First-principles data

Crystal	System	Method	Remark	Result
scandium–lutetium neutral-atom pair in isolation	lowest electronic state found, relative to the separate atoms	scalar-relativistic ωB97M-V	not checked against measurements	interaction energy (2.2 Å apart) 0.804 eV; interaction energy (2.4 Å apart) 0.029 eV
an isolated pair of neutral N and Sc atoms	lowest electronic state found, relative to the separate atoms	scalar-relativistic r2SCAN	not checked against measurements	interaction energy (0.35 Å apart) 942.3 eV; interaction energy (0.4 Å apart) 683.2 eV; interaction energy (0.45 Å apart) 510.7 eV; interaction energy (0.6 Å apart) 215.4 eV; interaction energy (0.7 Å apart) 118.4 eV; interaction energy (0.8 Å apart) 64.71 eV